DFT results

- ordered Mg$_{0.125}$Zn$_{0.875}$O (P3m1, trigonal): DFT-r2SCAN calculated bandgap 1.5 eV
- Al2 Se5 (I4/m, tetragonal), -2% [100] uniaxial strain: SOGGA11-X calculated bandgap 3.9 eV
- Al1 Ba1 Ga1 Se4 (P4/nbm, tetragonal), +1.5% biaxial strain in (001), no Poisson relaxation: DFT-PBEsol min. optical phonon freq. at Γ (imag. as negative) 34.01 cm^-1
- ordered In$_{0.5}$Al$_{0.5}$P$_{0.75}$As$_{0.25}$ (P-4m2, tetragonal), keeping the In$_2$Ga$_2$P$_3$As lattice: DFT-PBEsol min. optical phonon freq. at Γ (imag. as negative) 48.54 cm^-1
- Ge4 Mo1 Ti1 (Cmmm, orthorhombic): OFR2 mean atomic volume 15 Å^3/atom
- ordered Hf$_{0.5}$Ti$_{0.5}$Ni$_3$ (P-6m2, hexagonal): DFT-r2SCAN mean atomic volume 12 Å^3/atom
- Ba1 Cd1 Sb2 Sr1 (Cmc2$_1$, orthorhombic): DFT-PBEsol v$_t$ (polycrystal) 1.872 km s⁻¹, elastic-constant Debye temperature T$_D$ 190.8 K
- Al1 Hf1 Ir1 Os1 (F-43m, cubic): DFT-PBEsol (remark: without LO-TO splitting) top zone-centre optical mode 283 cm^-1
- C2 Hf2 Nb1 (R-3m, rhombohedral): PET-OMAD-S (machine-learned potential) min. optical phonon freq. at Γ (imag. as negative) 106.6 cm^-1
- V6Mo3ZnW2 (Immm): DFT-PBEsol density of states within about 0.4 eV of the Fermi energy 0.797 states/eV per atom, G$_{VRH}$ 81.58 GPa, Young's modulus (Voigt–Reuss–Hill average) 218.9 GPa, Hill-averaged Poisson ratio 0.342, longitudinal wave speed c$_L$ in a polycrystal 5.779 km s⁻¹, v$_t$ (polycrystal) 2.832 km s⁻¹
- ordered Mg$_{0.125}$Cd$_{0.875}$S$_{0.125}$Se$_{0.875}$ (P3m1, trigonal), -1.5% biaxial strain in (0001), no Poisson relaxation: r2SCAN+SOC energy difference ΔE with respect to the unstrained lattice 4.784 meV/atom, average in-plane stress (σ$_{xx}$ + σ$_{yy}$)/2 (tensile > 0) -1.875 GPa
- Al1 As1 B1 Sb1 (Pmm2, orthorhombic): DFT-PBEsol density of states within about 0.2 eV of the Fermi energy 0.078 states/eV per atom, G$_{VRH}$ 47.54 GPa, Young's modulus (Voigt–Reuss–Hill average) 119.2 GPa, Hill-averaged Poisson ratio 0.254, empirically estimated Vickers hardness 7.178 GPa, longitudinal wave speed c$_L$ in a polycrystal 5.523 km s⁻¹